{"formula": "ordered In0.75Al0.25N (11-20) surface", "sg": "#156", "case": "film 5.1 angstroms in thickness", "xc": "DFT-PBEsol", "mean distance to the nearest neighbour [Å]": 1.994, "distance between the film's outermost nuclei [Å]": 3.684, "shortest distance between two atoms [Å]": 1.801}
{"formula": "Cs2Rb3KBr6", "sg": "Cmmm", "xc": "DFT (LDA)", "remark": "doubtful", "hole mass (harmonic mean over directions) [m_e]": 1.020}
{"formula": "rock-salt rubidium fluoride (001) surface", "sg": "#225", "case": "film 14.4 angstroms in thickness", "xc": "DFT-PBE", "ionization energy [eV]": 5.69}
{"formula": "Hf2Ta3Nb3C8", "sg": "#1", "case": "neutral Hf-on-Nb antisite defect (Hf_Nb) (site 1 of 3), relative to the pure elements, supercell of 32 atoms", "xc": "DFT-PBE", "defect formation energy [eV]": -0.75}
{"formula": "tungsten ditelluride", "case": "substitutional Sb on the Te site (Sb_Te) in a sheet, 7.14% Sb-doped, at an in-plane biaxial strain of +1%", "xc": "hybrid DFT (HSE06)", "remark": "doubtful", "work function [eV]": 5.04}
{"formula": "ilmenite-type zinc metagermanate", "sg": "#148", "case": "neutral F interstitial (F_i), relative to the pure elements, supercell of 40 atoms", "xc": "SevenNet-0 (machine-learned potential)", "defect formation energy [eV]": 1.22}
{"formula": "ordered Sn0.125Ge0.875", "sg": "#38", "case": "neutral vacant Ge site (Va_Ge) (site 3 of 5), 32-atom simulation cell", "xc": "optB88-vdW", "density of states within about 0.4 eV of the Fermi level [states/eV per atom]": 0.164}
{"formula": "ScAuGe", "sg": "#186", "case": "neutral vacant Sc site (Va_Sc), 36-atom simulation cell", "xc": "rev-vdW-DF2", "density of states within about 0.4 eV of the Fermi level [states/eV per atom]": 0.256}
{"formula": "Na6AuCuO4", "sg": "#65", "xc": "MACE-MPA-0 (machine-learned potential)", "bulk modulus [GPa]": 38}
{"formula": "MnFe3", "sg": "#187", "xc": "DFT-PBE", "density of states within about 0.4 eV of the Fermi level [states/eV per atom]": 1.291}
{"formula": "MnFeGaAs (001) surface", "sg": "#4", "case": "film 14.0 angstroms in thickness", "xc": "DFT-PBEsol", "mean distance to the nearest neighbour [Å]": 2.372, "distance between the film's outermost nuclei [Å]": 12.88, "shortest distance between two atoms [Å]": 2.296}
{"formula": "Ti4AuZn", "sg": "#12", "xc": "optB88-vdW", "density of states within about 0.4 eV of the Fermi level [states/eV per atom]": 0.793}
{"formula": "Cs4Ba3Na5", "sg": "#38", "xc": "DFT (LDA)", "mean distance from Na to its 6 nearest neighbours [Å]": 3.913}
{"formula": "rutile SnO2", "sg": "P42/mnm", "case": "(110) surface, 10.1 Å film", "xc": "DFT (LDA)", "ionization energy [eV]": 7.50, "experiment": "SnO2 (P42/mnm): ionisation energy = 7.9 eV (valence band maximum relative to vacuum)"}
{"formula": "InGa3As2Sb2", "sg": "#38", "case": "neutral vacant Ga site (Va_Ga) (site 1 of 2), relative to the pure elements, supercell of 32 atoms", "xc": "DFT-PBEsol", "remark": "doubtful: it includes the strain energy of another functional's geometry", "defect formation energy [eV]": 2.64}
{"formula": "WMoGeSi3 (010) surface", "sg": "#38", "case": "film 6.9 angstroms in thickness", "xc": "DFT (LDA)", "remark": "doubtful: it includes the strain energy of another functional's geometry", "surface energy [J/m2]": 2.49}
{"formula": "monoclinic ZrO2", "sg": "P21/c", "case": "(001) surface, 10.6 Å film", "xc": "DFT (LDA)", "ionization energy [eV]": 7.47}
{"formula": "Nb2Co2NiPtSi4", "sg": "#21", "xc": "DFT-PBEsol", "calculated band gap [eV]": 0.00}
{"formula": "Nb4VSe8", "sg": "#194", "case": "neutral vacant Se site (Va_Se) (3-fold site), 26-atom simulation cell", "xc": "hybrid DFT (HSE06)", "net spin moment of the cell [μB]": 4.838, "largest spin moment on one atom [μB]": 1.885}
{"formula": "Sb2InP3", "sg": "#187", "xc": "DFT-PBE", "density of states within about 0.2 eV of the Fermi level [states/eV per atom]": 0.369}
{"formula": "zirconium silicon selenide (100) surface", "sg": "#129", "case": "film 9.0 angstroms in thickness", "xc": "DFT-PBE", "work function [eV]": 4.51}
{"formula": "ordered AlAs0.5Sb0.5 (11-20) surface", "sg": "#160", "case": "film 4.2 angstroms in thickness", "xc": "DFT-PBEsol", "electron affinity [eV]": 3.78}
{"formula": "Ti4NbN5 (001) surface", "sg": "#71", "case": "film 7.6 angstroms in thickness", "xc": "DFT-PBE", "mean distance to the nearest neighbour [Å]": 2.022, "distance between the film's outermost nuclei [Å]": 6.011, "shortest distance between two atoms [Å]": 1.975}
{"formula": "In2SbAs", "sg": "P-4m2", "xc": "DFT-PBEsol", "highest zone-centre vibration of the computed cell [cm⁻¹]": 195.5, "energy of mixing from InSb and InAs in the F-43m structure [meV/atom]": 21.21}